[DD-PBE0 on HSE06 geometries] MgO [Fm-3m], Sc on Mg's site next to Ti on Mg's site, charge +1, spin 1, about C2v symmetry, nucleus: Sc with 6 O at 2.10 to 2.13 Å, part of the defect, 2.88 Å from the atom with the most spin (remark: not checked against measurements): ⁴⁵Sc quadrupolar coupling constant C_Q = -3.84 MHz
[r2SCAN+rVV10 on r2SCAN geometries] extra Ir atom in hydrogenated amorphous silicon carbide (SiC:H) with 42% H, q = -1, midgap Fermi level, mean over the most stable site in each supercell (remark: not checked against measurements; the glass is a bond-switching model): solution energy with respect to elemental bulk Ir = 0.63 eV, solution energy relative to an isolated Ir atom = -6.95 eV
[r2SCAN + one-dimensional multiphonon theory with HSE06 coupling] 4H-SiC, Al–vacancy defect pair (AlSi–VC), on the hexagonal site of Si and the quasi-cubic site of C, magnetic moment 0 μB at charge -1 and 1 μB at charge -2, metastable configuration at charge -1 (remark: the spin is unsure; a lower electronic state was found; depends on where the coupling is taken; such values missed their lab check badly, and real capture can be far faster): electron capture cross-section σ_n at room temperature via direct multiphonon emission, defect charge q = -1 before capture = 9.7e-22 cm²
[r²SCAN] amorphous indium gallium zinc oxide with an atomic ratio of In:Ga:Zn = 2:1:3, O atom (bonded to 2 In and 2 Zn; 2.88 Å from the defect) at an O vacancy (charge 0; the missing O was bonded to 3 In and 1 Zn; nearest metals In at 2.2 Å, In at 2.3 Å, Zn at 2.4 Å, Zn at 3.2 Å and Zn at 3.2 Å) (remark: such values missed their lab check; a learned potential made the glass; it may ionize in a larger cell; includes a lasting rearrangement of the glass): C_Q(¹⁷O) = 3.73 MHz, η_Q = 0.55
[rev-vdW-DF2] Al(CH3)2Cl* → Al(CH3)2* + Cl* on Sc-precovered Al/Sc-terminated Al3Sc(111) (10.3 Sc/nm²), 1.16 nm² surface supercell (remark: this method missed its lab check on clean surfaces' barriers; the surface itself rearranges; the program warned about an electronic state; an adsorbed state may be short-lived; it may split as it lands; no saddle was found on the path): activation energy along the proposed path, from the adsorbed reactant = 0.17 eV
[RPBE//rev-vdW-DF2] AlH2Cl* → AlHCl* + H* on Al/Ru-terminated RuAl(110) (remark: the top lies below the separated reactants or products): energy barrier for the surface reaction from the adsorbed initial state = 0.03 eV, E_a,app (from the gas-phase reactant) = -3.25 eV
[transition-state theory on HSE06-D3(BJ)//r2SCAN+rVV10] amorphous SiO2 terminated with free OH groups at 1.4 per nm², etch step (*O)Si(OH)3 + H2O(g) + H2O(g) → *OH + H2O(g) + Si(OH)4(g) (H2O breaking the last Si-O back bond, with a second H2O as the proton's relay; once the site has reacted with 2 H2O), surface Si with pre-reaction bonds to O of 1.62, 1.62, 1.63 and 1.64 Å, of which the 1.64 Å one breaks, lateral cell area 1.45 nm² (remark: r2SCAN+rVV10 missed its lab check on barriers; a higher saddle may lie on the way; one patch of a glass that a learned potential made; one site of one small amorphous model; the products lie above the transition state; the surface is metastable, as it has a lower form): log10 k (k in s⁻¹, reaction from the adsorbed state, 25 °C) = -6.4, log10 k (k in s⁻¹, reaction from the adsorbed state, 250 °C) = 1.4, log10 k (k in s⁻¹, reaction from the adsorbed state, 600 °C) = 5.4
[harmonic transition-state theory on r2SCAN+rVV10//rev-vdW-DF2] reaction Rh(EtCp)(chd)* → Rh(cyclo[CH2CHCHCHCHCH])(EtCp)* + H* on Rh(100), chd: 1,3-cyclohexadiene (remark: the same calculation in rev-vdW-DF2 missed its lab check on barriers; an adsorbate's ring lies on the surface, and has nearly left its metal; a lower path, on which other bonds change too, may exist): 300 °C reverse rate constant per site at unit coverages, log10(k/s⁻¹) = -30.8
[ωB97M-V/SMD//B3LYP-D4 with no outer waters] [Au(SO4)2]³⁻ trianion in the aqueous phase, linear, singlet, ligand bound by 2 sulfuryl O; ligand, in any protonation state: sulfate: Au charge in Knizia's intrinsic atomic orbital scheme = 0.51 e, average IAO charge per SO4 ligand = -1.75 e
[r²SCAN] amorphous indium gallium zinc oxide with an atomic ratio of In:Ga:Zn = 2:3:1, O atom (bonded to 1 In and 3 Ga; 3.56 Å from the defect) at an O vacancy (charge +2; the missing O was bonded to 2 In and 2 Ga; nearest metals Ga at 2.2 Å, In at 2.4 Å, In at 2.5 Å, Ga at 3.0 Å and Ga at 3.3 Å) (remark: such values missed their lab check; a learned potential made the glass): C_Q(¹⁷O) = 4.40 MHz, η_Q = 0.08
[DD-PBE0 on HSE06 geometries] β-Si3N4 [P6_3/m], Mg–Si defect pair (MgSi–SiN), charge -2, spin 1/2, on the N site with 3 Si at a mean 1.74 Å, about Cs symmetry, nucleus: Si with 2 Si at 2.21 Å and 1 Mg at 2.46 Å, part of the defect and with the most spin: spin density integrated over the atom's Voronoi cell = 0.473 electrons
[HSE] P occupying a lattice site of Si with additional H near the interface between a film of SiO2 and its Si(001) substrate, distance from interface 1 into the Si: 2.7 Å (remark: one site in one model): total spin moment in charge state 0 = 0.00 Bohr magnetons
[LC-ωPBE-D3(BJ)/SMD//B3LYP-D4 with no outer waters] aqueous-phase ligand exchange between [CrO2(OH)2] and C3H4O4 yielding [CrO2(C3H3O4)(OH)] + H2O, ligand, in any protonation state: malonate (remark: not checked against measurements, and ωB97M-V/SMD's mean absolute error on binding constants is 9.3 log units): log K at 25 °C = -4.7
[r²SCAN] substitutional W on an Ga site with added H near the amorphous Al2O3/amorphous InGaZnO4 interface, 2.6 Å into the a-InGaZnO4 from interface 2 (remark: one site in one model; shallow levels aren't counted; includes a wider rearrangement of the stack; its depth differs with its charge): stable charge state across the a-InGaZnO4 band gap = 4 e
[r2SCAN+rVV10] 5-coordinate surface site on α-AlF3(01-12), ligand transfer F* + NbCl5 → Cl* + NbFCl4, which hands Cl to a top Al atom (originally bonded to 5 F), surface unit cell of 1.92 nm² (remark: the ligand ends on another atom): r(Cl-Al) in the product, atoms meant to bond = 3.80 angstrom
[r2SCAN with half a core hole] amorphous In-Ga oxide (In:Ga = 2:1), O atom (neighbours Ga at 1.86 Å (which has 4 O), In at 2.11 Å (5 O), In at 2.11 Å (6 O); 2.78 Å from the defect) at an O vacancy (charge +2; the missing O was bonded to 3 In and 1 Ga; nearest metals In at 2.4 Å, Ga at 2.5 Å, In at 2.5 Å, In at 2.6 Å and Ga at 3.3 Å), 1 eV broadening, energy scale calibrated to ZnO's measured peak (remark: not checked against measurements; a learned potential made the glass; includes a lasting rearrangement of the glass): absolute height of the 1st of 3 peaks in the oxygen K-edge absorption spectrum = 1.01 Mb, O K-edge XAS peak cross-section (peak 2 of 3) = 1.00 Mb, oxygen K-edge X-ray absorption cross section at peak 3 of 3 = 0.70 Mb
[LDA + Kubo-Greenwood on PBEsol geometries] Ru [P63/mmc], randomly placed Ar atoms on Ru sites, 6.2 per 100 lattice sites, atoms at rest, averaged over directions: residual resistivity ρ_0 = 54.9 micro-ohm cm, residual resistivity per unit defect concentration = 8.8 μΩ cm per % of sites
[rev-vdW-DF2//r2SCAN+rVV10] clean GaAs (110) facet, reaction NH3(g) → NH2* + H* (dissociative adsorption; NH2 goes to the Ga atom and H to the As atom) at two bonded surface atoms (bare Ga and bare As), surface cell area 1.35 nm² (remark: not checked against measurements): binding energy before reaction (negative if bound) = -1.14 eV, product energy referenced to the separated reactants = -0.03 eV
[RPBE on r2SCAN geometries] phosphorus interstitial in amorphous Zr41Si11N48, geometry-optimized from the largest cavities, site average (remark: not checked against measurements; a learned potential made the glass): solution energy with respect to elemental bulk P = -0.09 eV
[GGA-PBEsol] Al3Li [Pm-3m], interstitial O next to a vacancy of Li (remark: not checked against measurements; probably only metastable against splitting into two defects): formation energy above that of the most favorable O site, at the Al-rich extreme where the formation energy of a native defect falls to zero = 0.74 eV, formation energy above that of the most favorable O site, at the Li-rich extreme where the formation energy of a native defect falls to zero = 1.08 eV, relative formation energy of O (most stable site = 0) at chemical potentials midway between the two limits = 0.91 eV
[r2SCAN+rVV10] bare, unpassivated (10-10) GaN, S atom (in F3S; bonded to 3 F, and to N of the surface) of reacted SF6 (split into F3S (on N), F (on N) and 2 × F (on Ga)), θ = 1.01 nm⁻² (remark: other products may be lower): minimum bond distance r_min(S–F) = 1.56 angstrom, largest bond length d(S–F) = 1.67 angstrom, interatomic distance of the S-N bond (adsorbate to substrate) = 1.84 angstrom, height h above the top non-H atom of the adsorbate-free slab = 1.9 angstrom
[r2SCAN+rVV10 with HSE06 band edges] 2H-MoSe2, Cr interstitial (Cr_i) (remark: a lower state may be missing; a further charge may be stable): lowest stable charge state = 0.00 e
[HSE] B occupying a lattice site of Si with additional H near the interface between a film of Si4O5N2 and its Si(001) substrate, distance from interface 1 into the Si: 1.1 Å (remark: one site in one model; shallow levels aren't counted): stable charge state throughout the Si band gap = 0.00 e
[r²SCAN] C [Fd-3m], substitutional Pd (PdC), total magnetic moment 2 μB for q = 0 and 3 μB for q = -1 (remark: the spin is unsure; this method missed its lab check): acceptor level (1-/0) above E_v = 3.00 eV, acceptor level (1-/0) below E_c = 1.36 eV
[HISS + one-dimensional multiphonon theory with HSE06 coupling] monoclinic HfO2 [P21/c], Nb on Hf's site next to Si on Hf's site, net spin 2 μB at charge -1 and 1 μB at charge -2, in a metastable form at charge -2 (remark: such values missed their lab check badly, and real capture can be far faster): electron capture cross-section σ_n at room temperature via direct multiphonon emission, defect charge q = -1 before capture = 1.1e-17 cm²
[LAK on r2SCAN geometries] amorphous indium gallium zinc oxide with an atomic ratio of In:Ga:Zn = 2:1:1, In atom (bonded to 6 O; 3.66 Å from the defect) at an O vacancy (charge 0; the missing O was bonded to 2 In, 1 Ga and 1 Zn; nearest metals Ga at 2.2 Å, Zn at 2.2 Å, In at 2.3 Å, In at 2.6 Å and In at 3.0 Å) (remark: such values missed their lab check, which had only other elements; a learned potential made the glass; includes a lasting rearrangement of the glass): nuclear quadrupole interaction constant C_Q(¹¹⁵In) = 195 MHz
[GGA-PBEsol] Nb impurity at the Σ5 (210)[001] symmetric tilt grain boundary in face-centered cubic Ir, area per solute atom of 0.83 nm² (remark: the same calculation in r2SCAN missed its lab check): solute binding energy at the most stable site relative to a substitutional site in bulk Ir, negative if bound = -0.27 eV
[HSE] Cl_O defect in amorphous InGaZnO4, mean value over the sites (remark: a learned potential made the glass; not checked against measurements; a lower hop is often missed; one hop doesn't show how mobile it is): minimum E_a for a single Cl hop (q = +1) = 1.85 eV
[r2SCAN+rVV10] CaMgSi2O6 in the amorphous state, reaction Ca-O + NH3 → Ca-NH2 + H-O of one molecule with one Ca-O bond, one representative site: d(Ca–O) = 2.41 Å, attacked Ca neighbors 7 O, leaving O neighbors 1 Si + 3 Ca, ∠Ca–O–X = 98°, 101°, 161° from this bond (remark: not checked against measurements; a learned potential made the glass; other bonds change too; the search is unsure in glasses with a metal; includes a lasting rearrangement of the glass): energy of the unreacted molecule adjacent to the bond vs. the isolated molecule and guest-free glass = -0.06 eV
[ωB97M-V/SMD//B3LYP-D4] third intermediate along the aqueous HF2⁻ etching pathway of silicon nitride, modeled as Si-N bond cleavage in the SiF3-NHSi(NH2)3 cluster, 3 further explicit waters, etchant at 1 mol/L, associative path; at this point: adduct: Wiberg bond index of the Si–N bond to the leaving group = 0.42, net atomic charge of the silicon centre from intrinsic atomic orbitals = 1.99 e, q_IAO(leaving N) = -0.94 e
[transition-state theory on PBEsol] single Pt adatom at an A step (with a square microfacet) of Hf(0001) (remark: the same calculation in r2SCAN+rVV10 missed its lab check on barriers): terrace site-to-site jump frequency per path at 25 °C = 140000 s⁻¹, terrace site-to-site jump frequency per path at 100 °C = 3.8e+06 s⁻¹, terrace site-to-site jump frequency per path at 250 °C = 1.7e+08 s⁻¹, terrace site-to-site jump frequency per path at 400 °C = 1.4e+09 s⁻¹
[LAK on r2SCAN geometries] indium gallium oxide (amorphous, 1 In per 2 Ga), O atom (bonded to 1 In and 2 Ga; 2.79 Å from the defect) at interstitial H (charge -1; as a hydroxyl; nearest metals Ga at 2.3 Å, Ga at 2.4 Å, Ga at 2.6 Å, Ga at 3.0 Å and In at 3.3 Å) (remark: such values missed their lab check; a learned potential made the glass; metals trap two of the electrons, and in HSE06 such forms are almost never as stable as charge +1): C_Q(¹⁷O) = 4.12 MHz